We ran r2SCAN on HSE06 geometries on Os substituting for In in cubic In2O3 (charge +1, spin 1, on the In site with 6 O at a mean 2.18 Å, about Ci symmetry, nucleus: O with 1 Os at 1.99 Å and 3 In at 2.22 to 2.29 Å, 1.99 Å from the atom with the most spin, mean of 2 alike) (remark: in a test radical the isotropic part was over 25% off the all-electron value) and found that its isotropic part of the ¹⁷O hyperfine tensor is -6.88 MHz and its axial component of the ¹⁷O hyperfine tensor, (A∥ − A_iso)/2 is 3.68 MHz.
When the recoil ejection of Hf from the surface of reconstructed bare m-HfO2 (001) doped with S on O sites (8.5 nm⁻²) (outward normal kick, Hf site with 2 Hf-O and 4 Hf-S bonds to the surface, 1.38 Å down from the uppermost atom, 1.06 nm² surface cell at 0 K) is calculated with HSE06 on r2SCAN geometries (remark: not checked against measurements), the ΔE for removal of neutral Hf to infinity (all atoms frozen) is 18.12 eV.
When an O atom (of a hydroxyl; neighbours Zn at 2.01 Å (which has 4 O), In at 2.08 Å (5 O), Zn at 2.30 Å (5 O); H at 1.000 Å; 1.0 Å from the defect) at interstitial H (charge -1; as a hydroxyl; nearest metals Zn at 2.5 Å, Zn at 2.6 Å, In at 2.7 Å, In at 2.7 Å and In at 2.8 Å) in amorphous In-Zn oxide (In:Zn = 5:1) is calculated with HSE06 on r2SCAN geometries (remark: such values missed their lab check; a learned potential made the glass; it may ionize in a larger cell; metals trap two of the electrons, and in HSE06 such forms are almost never as stable as charge +1), the C_Q(¹⁷O) is -4.43 MHz and the η (EFG) is 0.74.
When Ge substituting for Y neighboring Al substituting for Y in cubic Y2O3 (lowest-energy configuration for each charge state) is calculated with hybrid DFT (HSE06) (remark: not checked against measurements), the ΔE_f (q = -1, E_F = E_VBM) at a hydrostatic volume change ΔV/V_0 = -1.5% is -109 meV, the ΔE_f (q = -1, E_F = E_VBM) at a hydrostatic volume change ΔV/V_0 = +1.5% is 88 meV, the formation energy shift for q = -1 at E_F = E_V under -2% in-plane biaxial strain on (001), energetically preferred orientation is -282 meV, the formation energy shift for q = -1 at E_F = E_V under +2% in-plane biaxial strain on (001), energetically preferred orientation is -13 meV, the change in defect formation energy at -1% strain under uniaxial stress along [110] for charge state -1, most favorable orientation, Fermi level at the VBM is -69 meV and the change in defect formation energy at +1% strain under uniaxial stress along [110] for charge state -1, most favorable orientation, Fermi level at the VBM is -18 meV.